Relaxed structures from a DFT study of these cases:
- solid Y(C12H22NO2)3 (C12H22NO2 has SMILES CCC(C=C([O-])C(C)(C)C)=NCCOC); molecular crystal, hypothetical packing copied from the Er analogue
- gaseous Y(C12H22NO2)3 (C12H22NO2 has SMILES CCC(C=C([O-])C(C)(C)C)=NCCOC); hypothetical packing copied from the Er analogue

They can include metastable forms, forms that only their symmetry keeps from distorting, and reference structures, such as a clean host or a free molecule. Many lattices were held, and may come from another functional.

The crystal (Y(C12H22NO2)3), relaxed in rev-vdW-DF2 with the lattice free:
{"group": "P2_1/c", "cell": {"a": 20.838, "b": 9.786, "c": 19.268, "beta": 91.8}, "sites": [["C", "4e", 0.0266, 0.6079, 0.5631], ["C", "4e", 0.0282, 0.7001, 0.6278], ["C", "4e", 0.0548, 0.1333, 0.6558], ["C", "4e", 0.0842, 0.1085, 0.0886], ["C", "4e", 0.0886, 0.5259, 0.5586], ["C", "4e", 0.0886, 0.6006, 0.324], ["C", "4e", 0.0981, 0.0227, 0.3037], ["C", "4e", 0.1228, 0.156, 0.63], ["C", "4e", 0.1334, 0.2027, 0.0977], ["C", "4e", 0.1373, 0.0474, 0.5749], ["C", "4e", 0.1389, 0.7115, 0.5003], ["C", "4e", 0.142, 0.701, 0.4216], ["C", "4e", 0.1565, 0.1905, 0.9207], ["C", "4e", 0.1717, 0.1411, 0.6913], ["C", "4e", 0.1758, 0.5562, 0.727], ["C", "4e", 0.2461, 0.54, 0.7091], ["C", "4e", 0.2609, 0.1465, 0.8773], ["C", "4e", 0.2781, 0.7491, 0.6555], ["C", "4e", 0.2787, 0.5802, 0.9163], ["C", "4e", 0.2873, 0.6847, 0.2268], ["C", "4e", 0.2953, 0.6625, 0.0997], ["C", "4e", 0.3014, 0.6961, 0.0303], ["C", "4e", 0.3196, 0.0586, 0.892], ["C", "4e", 0.327, 0.5926, 0.978], ["C", "4e", 0.3392, 0.0496, 0.5088], ["C", "4e", 0.3574, 0.6994, 0.2529], ["C", "4e", 0.3757, 0.2004, 0.7115], ["C", "4e", 0.3902, 0.1578, 0.1048], ["C", "4e", 0.3906, 0.6507, 0.9519], ["C", "4e", 0.403, 0.1115, 0.9777], ["C", "4e", 0.4211, 0.2007, 0.175], ["C", "4e", 0.4264, 0.1462, 0.0458], ["C", "4e", 0.4289, 0.0682, 0.2179], ["C", "4e", 0.4539, 0.1197, 0.9228], ["C", "4e", 0.4619, 0.2346, 0.3949], ["C", "4e", 0.4865, 0.23, 0.6688], ["H", "4e", 0.0138, 0.0361, 0.9336], ["H", "4e", 0.0164, 0.2398, 0.3695], ["H", "4e", 0.0173, 0.6691, 0.516], ["H", "4e", 0.0182, 0.1432, 0.6135], ["H", "4e", 0.033, 0.6388, 0.6757], ["H", "4e", 0.0366, 0.1375, 0.1051], ["H", "4e", 0.0429, 0.2064, 0.6971], ["H", "4e", 0.0448, 0.5436, 0.3091], ["H", "4e", 0.0511, 0.0292, 0.6775], ["H", "4e", 0.0689, 0.728, 0.1278], ["H", "4e", 0.0702, 0.081, 0.2637], ["H", "4e", 0.0778, 0.5816, 0.8065], ["H", "4e", 0.0919, 0.6923, 0.2905], ["H", "4e", 0.0934, 0.0721, 0.3546], ["H", "4e", 0.096, 0.7287, 0.0127], ["H", "4e", 0.101, 0.0497, 0.5319], ["H", "4e", 0.1222, 0.1497, 0.9573], ["H", "4e", 0.131, 0.5354, 0.3152], ["H", "4e", 0.1369, 0.1819, 0.8669], ["H", "4e", 0.1371, 0.5553, 0.0983], ["H", "4e", 0.1445, 0.5182, 0.6838], ["H", "4e", 0.1465, 0.6956, 0.8986], ["H", "4e", 0.1627, 0.2174, 0.7321], ["H", "4e", 0.164, 0.6657, 0.7353], ["H", "4e", 0.1672, 0.2012, 0.4324], ["H", "4e", 0.1682, 0.0378, 0.7139], ["H", "4e", 0.1808, 0.7289, 0.0189], ["H", "4e", 0.1844, 0.6402, 0.407], ["H", "4e", 0.1851, 0.0644, 0.5535], ["H", "4e", 0.2209, 0.1563, 0.6734], ["H", "4e", 0.2327, 0.5367, 0.9323], ["H", "4e", 0.2402, 0.1273, 0.8246], ["H", "4e", 0.2549, 0.7282, 0.2651], ["H", "4e", 0.2552, 0.0685, 0.1977], ["H", "4e", 0.2692, 0.6806, 0.8923], ["H", "4e", 0.2724, 0.2434, 0.3822], ["H", "4e", 0.2752, 0.5754, 0.222], ["H", "4e", 0.2767, 0.5666, 0.755], ["H", "4e", 0.2956, 0.0953, 0.53], ["H", "4e", 0.298, 0.5119, 0.8764], ["H", "4e", 0.3056, 0.5502, 0.3857], ["H", "4e", 0.3074, 0.5584, 0.1152], ["H", "4e", 0.3286, 0.2476, 0.7196], ["H", "4e", 0.3549, 0.0819, 0.8523], ["H", "4e", 0.3558, 0.1188, 0.4681], ["H", "4e", 0.3654, 0.6483, 0.3033], ["H", "4e", 0.3681, 0.1067, 0.6805], ["H", "4e", 0.3708, 0.6925, 0.7596], ["H", "4e", 0.3769, 0.048, 0.5502], ["H", "4e", 0.3817, 0.0208, 0.2253], ["H", "4e", 0.3834, 0.7457, 0.4307], ["H", "4e", 0.3903, 0.654, 0.2156], ["H", "4e", 0.3973, 0.1705, 0.7622], ["H", "4e", 0.4092, 0.5847, 0.9107], ["H", "4e", 0.4176, 0.1978, 0.3683], ["H", "4e", 0.4272, 0.6563, 0.9945], ["H", "4e", 0.4435, 0.0482, 0.8797], ["H", "4e", 0.4517, 0.0893, 0.2691], ["H", "4e", 0.4592, 0.506, 0.6908], ["H", "4e", 0.4735, 0.163, 0.4377], ["H", "4e", 0.4772, 0.172, 0.0502], ["H", "4e", 0.4773, 0.7009, 0.3523], ["H", "4e", 0.4832, 0.1388, 0.6352], ["H", "4e", 0.4956, 0.6971, 0.7794], ["H", "4e", 0.4988, 0.7304, 0.1421], ["H", "4e", 0.4999, 0.0857, 0.9467], ["N", "4e", 0.1414, 0.5762, 0.5329], ["N", "4e", 0.2607, 0.6204, 0.6473], ["N", "4e", 0.3423, 0.0809, 0.9634], ["O", "4e", 0.0847, 0.6358, 0.3952], ["O", "4e", 0.1645, 0.0199, 0.289], ["O", "4e", 0.192, 0.1799, 0.0801], ["O", "4e", 0.2142, 0.1105, 0.928], ["O", "4e", 0.2877, 0.684, 0.5049], ["O", "4e", 0.3297, 0.1288, 0.1063], ["Y", "4e", 0.2559, 0.0193, 0.0416]]}

A free molecule (36 C, 66 H, 3 N, 6 O and 1 Y atoms), relaxed in rev-vdW-DF2:
112
pbc="F F F"
H -0.453 -4.734 -0.441
H 3.249 2.502 -2.017
H -2.832 4.014 1.274
H 3.587 -3.579 4.001
H 3.023 -1.872 4.094
H 4.72 -2.232 3.631
H -1.535 -3.668 -5.104
H -0.765 -4.019 -3.515
H 0.246 -3.511 -4.913
H 0.476 -2.609 3.969
H 0.214 -2.901 2.213
H -1.18 -2.457 3.264
H 2.84 -3.463 -2.274
H 1.52 -4.626 -2.506
H 3.149 -5.207 -2.08
H 1.271 2.92 -5.309
H 1.492 3.601 -3.676
H 0.01 2.708 -4.068
H -2.539 4.023 5.306
H -2.213 2.314 4.926
H -3.488 3.184 4.051
H -3.181 -3.919 1.884
H -4.69 -3.643 0.974
H -3.637 -2.26 1.393
H -2.426 -5.606 0.121
H -2.385 -5.139 -1.604
H -3.942 -5.312 -0.761
H -3.051 -2.736 -2.303
H -3.625 -1.602 -1.053
H -4.618 -3.025 -1.49
H 5.086 4.366 0.358
H 3.921 4.332 -0.984
H 5.11 3.011 -0.794
H 4.892 2.845 2.313
H 4.946 1.435 1.223
H 3.602 1.61 2.383
H 3.177 4.671 1.981
H 1.852 3.468 2.042
H 1.99 4.569 0.649
H -3.832 0.74 -1.672
H -5.075 1.906 -2.211
H -4.997 1.407 -0.498
H -2.022 2.223 -2.666
H -1.899 3.941 -2.196
H -3.267 3.388 -3.205
H -4.848 3.891 0.171
H -4.935 4.3 -1.559
H -3.6 4.934 -0.571
H 4.361 -1.065 1.482
H 2.705 -0.702 2.068
H 1.036 -1.508 -3.667
H 0.114 -2.18 -2.288
H 2.955 -4.167 0.201
H 1.618 -5.276 -0.088
H 1.395 0.593 -4.375
H 2.854 1.503 -3.978
H -0.479 3.872 3.863
H -1.777 4.712 3.024
H 2.907 -0.639 -0.413
H 3.429 -2.329 -0.436
H -0.548 0.496 -3.647
H -1.351 -0.194 -2.233
H -0.039 2.009 4.328
H 1.206 1.447 3.184
H 0.52 -0.357 4.744
H -1.187 -0.205 4.187
O 3.274 -2.701 2.19
O -0.952 -2.011 -4.073
O -1.45 -1.649 0.233
O 1.753 1.291 0.68
O -1.806 1.271 -0.273
C -0.33 -3.675 -0.216
C 2.516 1.912 -1.469
C -2.263 3.095 1.156
C 1.031 -3.22 -0.137
C 1.576 1.203 -2.289
C -1.417 2.751 2.251
C -1.478 -2.91 -0.066
C 2.537 1.988 -0.085
C -2.447 2.362 -0.011
N 1.368 -1.965 0.085
N 0.581 0.483 -1.813
N -0.676 1.657 2.287
O 0.16 -0.929 2.775
C 3.673 -2.583 3.545
C -0.734 -3.372 -4.414
C -0.102 -2.31 3.077
C 2.413 -4.408 -1.902
C 1.096 2.742 -4.237
C -2.484 3.288 4.489
C -3.644 -3.316 1.085
C -2.9 -4.971 -0.644
C -3.588 -2.662 -1.342
C 4.449 3.704 -0.25
C 4.274 2.161 1.71
C 2.566 3.978 1.38
C -4.391 1.642 -1.389
C -2.601 3.109 -2.372
C -4.244 4.056 -0.735
C 3.317 -1.441 1.516
C 0.041 -1.522 -3.171
C 2.055 -4.317 -0.41
C 1.772 1.438 -3.782
C -1.476 3.73 3.417
C 2.789 -1.609 0.098
C -0.378 -0.119 -2.746
C 0.136 1.356 3.458
C -0.127 -0.07 3.893
C -2.888 -3.492 -0.247
C 3.472 2.954 0.663
C -3.43 2.812 -1.106
Y -0.101 0.074 0.487

A free molecule (36 C, 66 H, 3 N, 6 O and 1 Y atoms), relaxed in rev-vdW-DF2:
112
pbc="F F F"
H -0.718 -4.725 -0.227
H 3.338 2.235 -2.105
H -3.187 3.772 1.427
H 3.633 -3.654 3.956
H 3.129 -1.928 4.047
H 4.783 -2.351 3.493
H -1.914 -3.708 -4.917
H -1.129 -4.059 -3.335
H -0.122 -3.674 -4.775
H -1.135 -2.334 3.416
H 0.539 -2.498 4.07
H 0.213 -2.843 2.335
H 2.54 -3.677 -2.247
H 1.157 -4.783 -2.373
H 2.776 -5.426 -1.997
H 0.065 2.579 -4.108
H 1.311 2.694 -5.377
H 1.598 3.404 -3.765
H -0.819 5.424 4.307
H -0.778 5.29 2.529
H 0.34 4.329 3.514
H -3.326 -3.683 2.163
H -4.851 -3.381 1.288
H -3.724 -2.029 1.609
H -2.704 -5.483 0.46
H -2.703 -5.098 -1.285
H -4.235 -5.161 -0.385
H -3.281 -2.702 -2.077
H -3.765 -1.488 -0.867
H -4.832 -2.883 -1.204
H 5.318 4.062 0.177
H 4.151 4.048 -1.163
H 5.242 2.655 -0.909
H 5.013 2.668 2.212
H 4.985 1.207 1.188
H 3.649 1.518 2.33
H 3.438 4.582 1.78
H 2.033 3.478 1.897
H 2.244 4.498 0.453
H -2.005 4.125 -2.021
H -3.25 3.516 -3.149
H -1.926 2.441 -2.606
H -3.863 4.826 -0.416
H -5.061 3.627 0.149
H -5.073 4.174 -1.543
H -3.662 0.734 -1.856
H -4.979 1.829 -2.367
H -4.936 1.198 -0.697
H 4.339 -1.216 1.349
H 2.729 -0.786 2.015
H 0.84 -1.686 -3.618
H -0.092 -2.25 -2.197
H 2.739 -4.289 0.244
H 1.344 -5.347 0.063
H 1.335 0.388 -4.384
H 2.845 1.231 -4.035
H -2.738 4.042 3.504
H -1.654 3.052 4.473
H 2.811 -0.78 -0.477
H 3.259 -2.491 -0.486
H -0.6 0.424 -3.627
H -1.421 -0.169 -2.182
H 0.058 2.15 4.266
H 1.227 1.563 3.061
H 0.708 -0.192 4.744
H -1.039 -0.098 4.309
O 3.24 -2.8 2.149
O -1.188 -2.063 -3.962
O -1.552 -1.575 0.363
O 1.781 1.243 0.647
O -1.736 1.355 -0.311
C -0.539 -3.666 -0.048
C 2.573 1.716 -1.53
C -2.488 2.956 1.251
C 0.843 -3.271 -0.041
C 1.581 1.039 -2.319
C -1.606 2.657 2.33
C -1.645 -2.844 0.115
C 2.606 1.851 -0.151
C -2.516 2.332 0.009
N 1.244 -2.026 0.127
N 0.557 0.387 -1.811
N -0.712 1.683 2.292
O 0.217 -0.852 2.829
C 3.722 -2.67 3.476
C -1.076 -3.447 -4.258
C -0.062 -2.217 3.188
C 2.087 -4.586 -1.819
C 1.148 2.552 -4.297
C -0.685 4.724 3.469
C -3.788 -3.097 1.351
C -3.176 -4.863 -0.319
C -3.783 -2.56 -1.105
C 4.634 3.419 -0.399
C 4.357 1.994 1.636
C 2.779 3.905 1.212
C -2.609 3.244 -2.295
C -4.417 3.917 -0.696
C -4.313 1.558 -1.532
C 3.286 -1.556 1.447
C -0.142 -1.615 -3.1
C 1.805 -4.422 -0.317
C 1.765 1.227 -3.82
C -1.731 3.6 3.52
C 2.678 -1.733 0.063
C -0.455 -0.175 -2.712
C 0.185 1.458 3.419
C -0.007 0.045 3.932
C -3.085 -3.369 0.007
C 3.609 2.786 0.549
C -3.476 2.78 -1.107
Y -0.116 0.088 0.513
